Calculations on Ga2SnTe4 (gallium tin telluride) [Cccm, No. 66] with r²SCAN+rVV10 yield a minimum Ga–Te interatomic distance of 2.62 Å and a minimum Sn–Te interatomic distance of 3.35 Å.